DFT results

single gas-phase pair of neutral S and Te atoms, lowest state found, E(AB) − E(A) − E(B) / scalar-relativistic ωB97M-V (remark: not checked against measurements; the basis may hold a barely bound electron too tightly) / interatomic potential at 0.4 Å 2798.3 eV
single gas-phase pair of neutral Kr and La atoms, lowest state found, E(AB) − E(A) − E(B) / scalar-relativistic LDA (remark: not checked against measurements) / interatomic potential at 1.4 Å 58.30 eV / interatomic potential at 1.5 Å 40.92 eV / interatomic potential at 1.6 Å 28.60 eV / interatomic potential at 1.8 Å 13.87 eV / interatomic potential at 2 Å 6.596 eV / interatomic potential at 2.2 Å 3.003 eV
single gas-phase pair of neutral V and Ru atoms, lowest state found, E(AB) − E(A) − E(B) / scalar-relativistic r2SCAN (remark: not checked against measurements) / interatomic potential at 0.25 Å 10365.5 eV / interatomic potential at 0.3 Å 6836.3 eV / interatomic potential at 0.35 Å 4567.3 eV / interatomic potential at 0.4 Å 3184.3 eV / interatomic potential at 0.45 Å 2287.6 eV / interatomic potential at 0.5 Å 1679.6 eV
an isolated pair of neutral Sc and Kr atoms, lowest electronic state found, relative to the separate atoms / scalar-relativistic ωB97M-V (remark: not checked against measurements) / interatomic potential at 0.25 Å 8170.5 eV / interatomic potential at 0.3 Å 5345.5 eV / interatomic potential at 0.35 Å 3712.7 eV / interatomic potential at 0.4 Å 2613.9 eV / interatomic potential at 0.45 Å 1838.7 eV / interatomic potential at 0.5 Å 1333.3 eV
an isolated pair of neutral Mn and W atoms, lowest electronic state found, relative to the separate atoms / scalar-relativistic CCSD(T) (remark: not checked against measurements; lacks spin-orbit coupling, which matters here) / interatomic potential at 1.8 Å -0.104 eV / interatomic potential at 2 Å -0.700 eV
an isolated pair of neutral Br and Cs atoms, lowest electronic state found, relative to the separate atoms / scalar-relativistic PBE0 (remark: not checked against measurements) / interatomic potential at 2.2 Å 0.382 eV / interatomic potential at 2.4 Å -2.082 eV / interatomic potential at 2.6 Å -3.336 eV
single gas-phase pair of neutral Be and Rh atoms, lowest state found, E(AB) − E(A) − E(B) / scalar-relativistic MP2 (remark: not checked against measurements) / interatomic potential at 0.125 Å 8311.4 eV / interatomic potential at 0.15 Å 6014.9 eV / interatomic potential at 0.2 Å 3538.1 eV / interatomic potential at 0.25 Å 2289.8 eV / interatomic potential at 0.3 Å 1530.3 eV / interatomic potential at 0.35 Å 1043.8 eV
single gas-phase pair of neutral Te and Lu atoms, lowest state found, E(AB) − E(A) − E(B) / scalar-relativistic ωB97M-V (remark: not checked against measurements) / interatomic potential at 0.9 Å 443.5 eV / interatomic potential at 1 Å 284.4 eV / interatomic potential at 1.1 Å 186.9 eV / interatomic potential at 1.2 Å 124.2 eV / interatomic potential at 1.3 Å 82.94 eV / interatomic potential at 1.4 Å 55.60 eV
single gas-phase pair of neutral Cr and Sr atoms, lowest state found, E(AB) − E(A) − E(B) / scalar-relativistic PBE0 (remark: not checked against measurements) / interatomic potential at 2 Å 2.908 eV / interatomic potential at 2.2 Å 1.776 eV / interatomic potential at 2.4 Å 0.810 eV / interatomic potential at 2.6 Å 0.197 eV / interatomic potential at 2.8 Å -0.167 eV
single gas-phase pair of neutral Sc and Tc atoms, lowest state found, E(AB) − E(A) − E(B) / scalar-relativistic ωB97M-V (remark: not checked against measurements) / interatomic potential at 2 Å -1.959 eV
single gas-phase pair of neutral Cl and Pb atoms, lowest state found, E(AB) − E(A) − E(B) / scalar-relativistic MP2 (remark: not checked against measurements) / interatomic potential at 0.4 Å 3829.9 eV / interatomic potential at 0.45 Å 2728.3 eV / interatomic potential at 0.6 Å 1139.0 eV / interatomic potential at 0.7 Å 678.8 eV / interatomic potential at 0.8 Å 412.0 eV / interatomic potential at 0.9 Å 257.9 eV
an isolated pair of neutral C and Ir atoms, lowest electronic state found, relative to the separate atoms / scalar-relativistic LDA (remark: not checked against measurements) / interatomic potential at 0.5 Å 700.9 eV / interatomic potential at 0.6 Å 387.9 eV / interatomic potential at 0.7 Å 216.9 eV
single gas-phase pair of neutral Sc and Bi atoms, lowest state found, E(AB) − E(A) − E(B) / scalar-relativistic PBE0 (remark: not checked against measurements) / interatomic potential at 0.7 Å 775.4 eV / interatomic potential at 0.8 Å 474.5 eV / interatomic potential at 0.9 Å 303.5 eV / interatomic potential at 1 Å 200.8 eV
single gas-phase pair of neutral Cs and La atoms, lowest state found, E(AB) − E(A) − E(B) / scalar-relativistic MP2 (remark: not checked against measurements) / interatomic potential at 0.9 Å 528.9 eV / interatomic potential at 1 Å 354.9 eV / interatomic potential at 1.1 Å 248.4 eV / interatomic potential at 1.2 Å 178.2 eV / interatomic potential at 1.3 Å 129.3 eV / interatomic potential at 1.4 Å 94.69 eV
an isolated pair of neutral Co and Ni atoms, lowest electronic state found, relative to the separate atoms / scalar-relativistic Hartree-Fock (remark: not checked against measurements) / interatomic potential at 0.6 Å 605.8 eV / interatomic potential at 0.7 Å 338.7 eV / interatomic potential at 0.8 Å 201.7 eV / interatomic potential at 0.9 Å 125.5 eV / interatomic potential at 1 Å 78.73 eV / interatomic potential at 1.1 Å 49.99 eV
an isolated pair of neutral Hf and W atoms, lowest electronic state found, relative to the separate atoms / scalar-relativistic ωB97M-V (remark: not checked against measurements) / interatomic potential at 0.4 Å 10118.7 eV / interatomic potential at 0.45 Å 7052.5 eV / interatomic potential at 0.5 Å 4960.4 eV / interatomic potential at 0.6 Å 2518.7 eV / interatomic potential at 0.7 Å 1345.5 eV / interatomic potential at 0.8 Å 755.7 eV
single gas-phase pair of neutral Ca and V atoms, lowest state found, E(AB) − E(A) − E(B) / scalar-relativistic Hartree-Fock (remark: not checked against measurements) / interatomic potential at 0.2 Å 8829.9 eV / interatomic potential at 0.25 Å 5555.5 eV / interatomic potential at 0.3 Å 3644.7 eV / interatomic potential at 0.35 Å 2471.9 eV / interatomic potential at 0.4 Å 1723.2 eV / interatomic potential at 0.45 Å 1242.2 eV
single gas-phase pair of neutral Nb and Ru atoms, lowest state found, E(AB) − E(A) − E(B) / scalar-relativistic ωB97M-V (remark: not checked against measurements) / interatomic potential at 0.3 Å 10707.8 eV / interatomic potential at 0.35 Å 7302.5 eV / interatomic potential at 0.4 Å 5154.3 eV / interatomic potential at 0.45 Å 3615.1 eV / interatomic potential at 0.5 Å 2610.7 eV / interatomic potential at 0.6 Å 1474.2 eV
single gas-phase pair of neutral Ag and La atoms, lowest state found, E(AB) − E(A) − E(B) / scalar-relativistic Hartree-Fock (remark: not checked against measurements) / interatomic potential at 0.35 Å 9581.9 eV / interatomic potential at 0.4 Å 6684.3 eV / interatomic potential at 0.45 Å 4817.2 eV / interatomic potential at 0.5 Å 3550.0 eV / interatomic potential at 0.6 Å 1981.7 eV / interatomic potential at 0.7 Å 1159.7 eV
single gas-phase pair of neutral Al and Sc atoms, lowest state found, E(AB) − E(A) − E(B) / scalar-relativistic ωB97M-V (remark: not checked against measurements) / interatomic potential at 1.6 Å 6.689 eV / interatomic potential at 1.8 Å 3.376 eV / interatomic potential at 2 Å 1.407 eV / interatomic potential at 2.2 Å 0.210 eV / interatomic potential at 2.4 Å -0.505 eV
single gas-phase pair of neutral Mo and Te atoms, lowest state found, E(AB) − E(A) − E(B) / scalar-relativistic ωB97M-V (remark: not checked against measurements) / interatomic potential at 2.4 Å -2.232 eV
single gas-phase pair of neutral Li and Al atoms, lowest state found, E(AB) − E(A) − E(B) / scalar-relativistic PBE0 (remark: not checked against measurements) / interatomic potential at 1.2 Å 8.403 eV / interatomic potential at 1.3 Å 6.206 eV / interatomic potential at 1.4 Å 4.544 eV / interatomic potential at 1.5 Å 3.260 eV / interatomic potential at 1.6 Å 2.267 eV / interatomic potential at 1.8 Å 0.939 eV
single gas-phase pair of neutral Pd and Hf atoms, lowest state found, E(AB) − E(A) − E(B) / scalar-relativistic LDA (remark: not checked against measurements; lacks spin-orbit coupling, which matters here) / interatomic potential at 1.1 Å 133.6 eV / interatomic potential at 1.2 Å 81.09 eV / interatomic potential at 1.3 Å 48.45 eV / interatomic potential at 1.4 Å 27.96 eV / interatomic potential at 1.5 Å 15.11 eV / interatomic potential at 1.6 Å 7.057 eV
single gas-phase pair of neutral Ne and Br atoms, lowest state found, E(AB) − E(A) − E(B) / scalar-relativistic CCSD(T) (remark: not checked against measurements) / interatomic potential at 0.15 Å 11564.3 eV / interatomic potential at 0.2 Å 6734.4 eV / interatomic potential at 0.25 Å 4286.7 eV / interatomic potential at 0.3 Å 2816.5 eV / interatomic potential at 0.35 Å 1914.4 eV / interatomic potential at 0.4 Å 1343.6 eV